Compound & Space group & Case & Functional & Remark & Result \\
\hline
bare (111)-oriented palladium surface & - & O atom (bonded to C, and to Pd of the surface; accepting an H bond from O) of intact adsorbed acetylacetone (enol), adsorbate coverage of 0.95 per nm² & r2SCAN ΔSCF on r2SCAN+rVV10 geometries & not checked against measurements & core-level O 1s binding-energy shift (relative to O bonded to C in gaseous Hacac, after adding the adsorbate-free surface's work function) -1.65 eV; initial-state part of the O 1s shift (relative to O bonded to C in gaseous Hacac, after adding the adsorbate-free surface's work function) 1.51 eV; final-state (screening) part of the O 1s shift (relative to O bonded to C in gaseous Hacac, after adding the adsorbate-free surface's work function) -3.16 eV \\
amorphous Ga-Zn oxide (Ga:Zn = 2:1) & - & O atom (neighbours Ga at 1.84 Å (which has 4 O), Ga at 1.87 Å (4 O), Zn at 1.93 Å (4 O)), defect-free, quenched sample 5 & r2SCAN ΔSCF & not checked against measurements; a learned potential made the glass & ΔEB(O 1s) with respect to the pristine-film O average 0.17 eV \\
clean (10-10) surface of GaN & - & O atom (bonded to H and C; donating an H bond to N) of intact adsorbed hexafluoroacetylacetone (enol), adsorbate coverage of 1.01 per nm² & r2SCAN ΔSCF on r2SCAN+rVV10 geometries & not checked against measurements; at best metastable, as a reacted form is lower & O 1s binding energy shift referenced to the O bonded to H and C in gas-phase Hhfac -3.91 eV; initial-state part of the O 1s shift (relative to O bonded to H and C in gaseous Hhfac) -2.28 eV; final-state (screening) part of the O 1s shift (relative to O bonded to H and C in gaseous Hhfac) -1.63 eV \\
TaN(001)/amorphous HfO2/TaN(001) with an excess of 4.8 O atoms nm⁻² & - & O atom (bonded to 1 Al at 1.78 Å and 2 Hf at 2.03 to 2.15 Å; bonded to the added Al; 1.7 Å into the amorphous HfO2 from the electrode's outer plane) at Al on Ta's site (in the electrode's outer plane) in a stack & r2SCAN ΔSCF & atoms' shifts narrowly missed their lab check; one small model of the interface; the stack has a lower, rebuilt form; the shift's zero is unsure by a few tenths of an eV & ΔEB(O 1s) relative to the mean EB 3 to 5.5 Å from the metal in amorphous HfO2 without the defect 0.03 eV \\
amorphous mixed oxide of indium, gallium and zinc in the atomic proportions 3:2:1 & - & O atom (neighbours Ga at 1.82 Å (which has 4 O), Ga at 1.89 Å (4 O), In at 2.08 Å (5 O); 3.35 Å from the defect) at an O vacancy holding one H (charge +1; as H on metal; the missing O was bonded to 1 In and 2 Ga; nearest metals Ga at 1.7 Å, Ga at 2.1 Å, In at 2.5 Å, Ga at 3.0 Å and Zn at 3.6 Å) & LAK ΔSCF on r2SCAN geometries & not checked against measurements; a learned potential made the glass; without the cell's charged background, about 0.2 eV higher per unit of positive charge & ΔEB(O 1s) with respect to the pristine-film O average 0.19 eV \\
am-SiO2 with a surface OH concentration of 4.1 per nm² & - & O atom (in C2H5OSi; bonded to C and Si) of the adsorbed product of the step O-H* + (O)2Si(OEt)2* → (O)3Si(OEt)* + EtOH (earlier: Si(OEt)4 binds at O-H and loses OEt as EtOH, then the grafted group loses OEt as EtOH to another O-H), adsorbate coverage of 0.69 per nm² & r2SCAN ΔSCF on r2SCAN+rVV10 geometries & not checked against measurements; one small patch, and a learned potential made the glass; the surface is metastable, as it has a lower form; the product may have lower forms & O 1s BE shift from O bonded to C and Si in TEOS vapor 0.25 eV; initial-state part of the O 1s shift (relative to O bonded to C and Si in gaseous Si(OEt)4) 0.77 eV; final-state (screening) part of the O 1s shift (relative to O bonded to C and Si in gaseous Si(OEt)4) -0.52 eV \\
amorphous InGaZnO4 & - & O atom (neighbours In at 2.08 Å (which has 5 O), In at 2.12 Å (4 O), In at 2.38 Å (4 O); H at 2.25 Å; 2.16 Å from the defect) at an O vacancy with one H 3.5 Å away (charge -1; as H on metal; the missing O was bonded to 3 In and 1 Ga; the metals nearest to the vacant site are In at 1.6 Å, In at 1.8 Å, In at 2.2 Å, Zn at 3.5 Å and Ga at 3.6 Å) & r2SCAN ΔSCF & not checked against measurements; a learned potential made the glass; metals trap two of the electrons, and in HSE06 such forms are almost never as stable as charge +1; without the cell's charged background, about 0.2 eV higher per unit of positive charge & ΔEB(O 1s) with respect to the pristine-film O average -1.23 eV \\
monoclinic HfO2 & P21/c & Nb on Hf's site next to interstitial O, charge -1, atom: O with 1 Nb at 2.00 Å, 2 Hf at 2.17 to 2.23 Å and 5 O at 2.28 to 2.57 Å, part of the defect & PBEsol ΔSCF on r2SCAN geometries & such values missed their lab check & O 1s core-level binding energy shift relative to the average over O sites in the perfect crystal -0.91 eV \\